Calculated properties

LaPdAu$_{2}$Zn$_{2}$ (Cmmm, No. 65), recoil-free γ-ray resonance absorption by gold-197 | DFT-r2SCAN | quadrupole splitting (Au) -1.55 mm/s | field gradient Vzz (Au) -14.4 ×10²¹ V/m² | field gradient's asymmetry (Au) 0.35
Na3FeO3 (Cc) | r2SCAN+SOC | magnetic anisotropy constant 0.034 MJ/m³ | magnetic anisotropy energy 0.020 meV per magnetic atom